Calculated properties

Q: What does r²SCAN + SOC give for orthorhombic RuTe2 (remark: The undoped crystal's own electrons and holes change the coefficient by 10 μV/K or more up to 10¹⁸ per cm³ at 600 K and up to 10¹⁹ at 900 K, and the second set's often at heavier doping and lower temperature too. Those values hang on the gap, and on giving electrons and holes the same relaxation time. r2SCAN usually makes a gap too narrow. HSE06 gives these bands a gap of 0.97 eV)?
A: The intrinsic S at room temperature (DOS scattering model) is 502 μV K⁻¹, the intrinsic S at T = 600 K (DOS scattering model) is 307 μV K⁻¹ and the intrinsic S at T = 900 K (DOS scattering model) is 208 μV K⁻¹.